Computed values

At the DFT (r2SCAN) level, F8 Na3 Pa1 (I4/mmm, No. 139) (uniaxially strained by +2.4% along [001], zero transverse strain) shows a mean NN distance of 2.264 Å, a min. Pa–1NN distance of 2.211 Å and a maximum first-shell Pa–neighbour separation r_max of 2.211 Å. According to DFT (PBE), Mg5MnSe2Te4 (Cm) (on the lattice of Cd5MnSe2Te4) has a mean NN distance of 2.699 Å and an average nearest-neighbor distance at the 4-coordinate Mg site of 2.804 Å. At the DFT (r2SCAN) level, C5 Hf2 Nb2 Ta1 (C2/m, No. 12) (shear strain of +1.12% between the [100] and [010] directions) shows a mean NN distance of 2.245 Å, a min. Ta–1NN distance of 2.229 Å and a maximum first-shell Ta–neighbour separation r_max of 2.251 Å. At the DFT (LDA) level, Ca1 H6 Hf1 (C2/m, No. 12) (at the lattice parameters of SrHfH6) shows a mean NN distance of 2.026 Å and an average nearest-neighbor distance at the 8-coordinate Ca site of 2.295 Å. According to DFT (r2SCAN), Ge1 O6 Si2 (C222, No. 21) (uniaxially strained by +1% along [001], zero transverse strain) has a mean NN distance of 1.626 Å, a min. Ge–1NN distance of 1.730 Å and a maximum first-shell Ge–neighbour separation r_max of 1.730 Å. According to DFT (PBEsol), LuAlO3 (R3c) (+1.6% biaxial strain in the (0001) plane, other dimensions held) has a mean NN distance of 1.962 Å and a min. Lu–1NN distance of 2.207 Å. According to DFT (PBE), rock salt ScN (remark: doubtful) has a mean NN distance of 2.259 Å. According to DFT (PBE), Sb2 Si1 Zn1 (R3m, No. 160) (at the lattice parameters of ZnSiBi2) has a mean NN distance of 2.689 Å and an average nearest-neighbor distance at the 4-coordinate Sb site of 2.755 Å. According to PBE+D3(BJ), Mo1 S8 W3 (Imm2, No. 44) (shear strain of +3% between the [001] and [010] directions) has a mean NN distance of 2.403 Å, a min. S–1NN distance of 2.397 Å and a maximum first-shell S–neighbour separation r_max of 2.409 Å. At the DFT (PBEsol) level, SnO2 (P3221) (on the lattice of TiO2) shows a mean NN distance of 1.957 Å and an average nearest-neighbor distance at the 4-coordinate Sn site of 1.959 Å. At the DFT (PBE) level, K1 O6 Sc1 Zr2 (P4/mmm, No. 123) (at the lattice parameters of KScTi2O6) shows a mean NN distance of 2.077 Å and an average nearest-neighbor distance at the 6-coordinate Zr site of 1.959 Å. At the DFT (PBEsol) level, Ga2 In1 Mn9 (P-62m, No. 189) (+2% biaxial strain parallel to (0001), zero out-of-plane strain) (remark: doubtful) shows a mean NN distance of 2.470 Å, a min. In–1NN distance of 2.653 Å and a maximum first-shell In–neighbour separation r_max of 2.679 Å. According to DFT (PBEsol), Ga1 In1 O2 (P6_3/mmc, No. 194) (at the lattice parameters of InAlO2) has a mean NN distance of 2.019 Å and an average nearest-neighbor distance at the 6-coordinate Ga site of 1.960 Å. According to DFT (PBE), beta-LiAl (Fd-3m) (+3% uniaxial strain along [001], other dimensions held) has a mean NN distance of 2.780 Å, a min. Li–1NN distance of 2.780 Å and a maximum first-shell Li–neighbour separation r_max of 2.780 Å. At the r2SCAN+D3(BJ) level, MoO3 (Ama2) (remark: doubtful) shows a mean NN distance of 1.747 Å, an a of 6.637 Å, a b-axis length of 9.230 Å, a cell parameter along the c axis of 3.961 Å and an average nearest-neighbor distance at the 4-coordinate Mo site of 1.792 Å. According to DFT (PBE), LiCdC12 (P6/mmm) has a mean NN distance of 1.704 Å and an a of 4.296 Å.